With HISS, we obtain for the (010) facet of TaNi4Ga intermetallic (C2/m) (t_film = 11.7 Å) a work function φ of 4.67 eV.